Calculated properties

crystal & symmetry & method & r²SCAN energy gap without spin-orbit interaction [eV] & observed \\
\hline
C4H5O4NS & #2 & r²SCAN & 3.90 & - \\
Y3GaTe6 & Cmc21 & r²SCAN & 0.99 & - \\
scandium carbodiimide & #167 & r²SCAN & 3.68 & - \\
TlZnSO4Cl & #14 & r²SCAN & 4.93 & - \\
Sn2Tl2KBr7 & #44 & r²SCAN & 1.95 & - \\
CuBaSbSe3 & #55 & r²SCAN & 0.95 & - \\
IrS2H & #160 & r²SCAN & 1.60 & - \\
V2O5 & Pbam & r²SCAN & 1.66 & V2O5 (Pmmn): band gap 2.24 eV (single crystal, semiconducting state) \\
SnTl2S3 & #12 & r²SCAN & 1.11 & band gap 1.44 eV (monoclinic) \\
BaAs2Te4 & #43 & r²SCAN & 0.51 & - \\
Hg2PbRb2Se4 & #12 & r²SCAN & 1.08 & - \\
C16H18N4O2 & P-1 & r²SCAN & 3.56 & - \\
Bi2Rh2VY & #31 & r²SCAN & 0.45 & - \\
PdBa2PoO6 & #225 & r²SCAN & 0.38 & - \\
TaCuLi2Se4 & #111 & r²SCAN & 2.10 & - \\
MgAl2GeN4 & I-42m & r²SCAN & 3.95 & - \\